Calculated properties

Formula	Space group	Case	Functional	Calculated Eg [eV]	observed
SrPb2Te3	P-3m1, trigonal	-	N12-SX	1.76	-
SnS	P21/m, monoclinic	ε_biax = +3% in the (010) plane, all other strains zero	HSE06	1.02	unstrained SnS (orthorhombic, distorted NaCl): band gap 1.09 eV (300 K, direct)
Ce2CuO4	I4/mmm, tetragonal	-	LDA (VWN)	0.00	-
B2 CsBr	-	-	evGW@r²SCAN	7.83	band gap 7.3 eV (CsCl type, mostly low-temperature values)
AuAgF6	R-3, rhombohedral	-	r²SCAN	0.68	-
CuInCl4	C2/m, monoclinic	-	optB88-vdW	0.42	-
PbBi2Ta2O9	I4/mmm, tetragonal	in the BaBi2Ta2O9 lattice	LDA	1.63	-
LaIrRhPt3	Imma, orthorhombic	-	r²SCAN	0.00	-
C4H6I2N2Zn	Cmcm	at 0.5 GPa	HSE06+D3(BJ)	4.98	-
LaNiGa3	I4mm, tetragonal	uniaxial strain ∥ [001]: +1.5%	mBEEF	0.00	-
Ta2MoTe6	C2/m	-	SCAN	0.00	-
HgCd2SnS4	Cmmm	on the lattice of HgPb2SnS4	HSE06	0.00	-